Simulation summary

r2SCAN+rVV10 run on fcc copper (110) with a tetragonal FeNi (100) overlayer, coincidence cell 3 finished: work of separation W_sep = 4.80 J/m², shortest nearest-neighbor distance across the interface = 2.48 Å, work function difference (FeNi minus Cu) = -0.114 eV